Simulation summary

Formula	Symmetry	Functional	Result
Sr<sub>3</sub>Au<sub>4</sub>Zn<sub>2</sub>	C2/m	r2SCAN	occupation n_5d per Au atom 9.8; centroid of the occupied Au 5d PDOS (E<sub>F</sub> = 0) -4.72 eV; occupation n_3d per Zn atom 10; centroid of the occupied Zn 3d PDOS (E<sub>F</sub> = 0) -7.55 eV
Ba<sub>3</sub>In<sub>9</sub>Bi<sub>2</sub>	Immm	r2SCAN	occupation n_6s per Bi atom 1.8; centroid of the occupied Bi 6s PDOS (E<sub>F</sub> = 0) -10.75 eV; occupation n_6p per Bi atom 3.4; centroid of the occupied Bi 6p PDOS (E<sub>F</sub> = 0) -2.62 eV
La<sub>6</sub>BO<sub>6</sub>N<sub>3</sub>	Cmcm	r2SCAN	occupation n_2p per O atom 4.8; centre of gravity of the occupied O 2p states with respect to the top of the valence band -2.53 eV; occupation n_2p per N atom 4.0; centre of gravity of the occupied N 2p states with respect to the top of the valence band -1.94 eV
Nd<sub>3</sub>Pd<sub>5</sub>Sn<sub>5</sub>	C2/m	r2SCAN	occupation n_5d per Nd atom 2.2; centroid of the occupied Nd 5d PDOS (E<sub>F</sub> = 0) -2.41 eV; occupation n_4d per Pd atom 9.3; centroid of the occupied Pd 4d PDOS (E<sub>F</sub> = 0) -3.22 eV; occupation n_5s per Sn atom 1.4; centroid of the occupied Sn 5s PDOS (E<sub>F</sub> = 0) -7.65 eV
FeNi<sub>2</sub>	I4<sub>1</sub>/amd	r2SCAN	occupation n_3d per Fe atom 6.6; centroid of the occupied Fe 3d PDOS (E<sub>F</sub> = 0) -3.44 eV; occupation n_3d per Ni atom 8.8; centroid of the occupied Ni 3d PDOS (E<sub>F</sub> = 0) -2.49 eV
C<sub>24</sub>H<sub>32</sub>Cl<sub>2</sub>N<sub>8</sub>O<sub>2</sub>Pt	P-1	r²SCAN+rVV10	occupation n_2p per N atom 3.5; centre of gravity of the occupied N 2p states with respect to the top of the valence band -5.27 eV; occupation n_1s per H atom 0.6; centre of gravity of the occupied H 1s states with respect to the top of the valence band -5.93 eV; occupation n_5d per Pt atom 8.5; centre of gravity of the occupied Pt 5d states with respect to the top of the valence band -1.63 eV
Ni<sub>2</sub>In<sub>2</sub>Ga	Immm	r2SCAN	occupation n_4s per Ga atom 1.2; centroid of the occupied Ga 4s PDOS (E<sub>F</sub> = 0) -6.61 eV; occupation n_4p per Ga atom 2.2; centroid of the occupied Ga 4p PDOS (E<sub>F</sub> = 0) -4.42 eV
C<sub>20</sub>H<sub>28</sub>Cd<sub>3</sub>N<sub>2</sub>O<sub>20</sub>	P-1	r²SCAN+rVV10	occupation n_2p per N atom 3.7; centre of gravity of the occupied N 2p states with respect to the top of the valence band -5.32 eV; occupation n_1s per H atom 0.5; centre of gravity of the occupied H 1s states with respect to the top of the valence band -6.54 eV; occupation n_4d per Cd atom 10; centre of gravity of the occupied Cd 4d states with respect to the top of the valence band -6.50 eV